First-principles data

We ran HSE06 on Ru2Ni3Al2Si3 [No. 38] (remark: doubtful: the cell and its end members may not have kept one structure) and found that its E_mix (ref. Ru2Ni3Al5 and Ru2Ni3Si5, both Cmmm) is -74.94 meV atom⁻¹.